First-principles data

PBE run on Au2MgGd in No. 225 finished: theoretical bandgap = 0.00 eV
r2SCAN run on SnAu2La in No. 166 finished: theoretical bandgap = 0.00 eV
HSE06 run on Hg2As2PBr in No. 15 finished: theoretical bandgap = 1.52 eV
HSE06 run on Na2TiF6 in Fddd finished: theoretical bandgap = 6.92 eV
r2SCAN+rVV10 run on La2GeTe in R-3m finished: theoretical bandgap = 0.00 eV
r2SCAN+D4 run on SCl4 in No. 2 finished: theoretical bandgap = 2.50 eV
HSE06 run on HfNBr in Pmmn finished: theoretical bandgap = 3.24 eV
r2SCAN+rVV10 run on Bi2RbBrF6 in No. 12 finished: theoretical bandgap = 4.46 eV
r2SCAN+rVV10 run on Rb2ScSbSe4 in P2/m finished: theoretical bandgap = 1.54 eV
r2SCAN run on Au2Pd6B in No. 225 finished: theoretical bandgap = 0.00 eV
r2SCAN run on Ba2PdO4 in I4/mmm finished: theoretical bandgap = 0.00 eV
r2SCAN run on Co2VO4 in R3m finished: theoretical bandgap = 0.00 eV